DFT results

Ca3InO [Pm-3m] | LDA | N(E) within ~0.2 eV of E_F 0.742 states/eV per atom